Simulation summary

compound  symmetry  functional  minimum first-shell coordination distance d<sub>min</sub> of Co [Å]  longest Co bond length in the first coordination shell [Å]
In<sub>3</sub>AuCo<sub>2</sub>Ni<sub>4</sub>  Pm  PBEsol  2.335  3.097
In<sub>3</sub>Pd<sub>4</sub>Co  P2/m  PBEsol  2.695  2.912